Compound; Space group; System; Theory; Principal ¹³C hyperfine value (smallest in size) [MHz]; Principal ¹³C hyperfine value (middle in size) [MHz]; Principal ¹³C hyperfine value (largest in size) [MHz]; Core-polarization part of the isotropic ¹³C hyperfine coupling [MHz]
diamond (carbon); -; Mg_C-C_i associate, charge -1, spin 1/2, about Cs symmetry, nucleus: C with 4 C at 1.49 to 1.56 Å, 2.25 Å from the atom with the most spin, mean of 2 alike; HSE06 hybrid DFT; 30.0; 30.7; 41.4; -2.81
3C-SiC; F-43m; Mn on Si's site, 3C polytype, charge -1, spin 2, about Cs symmetry, nucleus: C with 3 Si at 1.83 to 1.86 Å and 1 Mn at 2.01 Å, 2.01 Å from the atom with the most spin; HSE06 hybrid DFT; -9.48; -10.5; -14.9; 2.38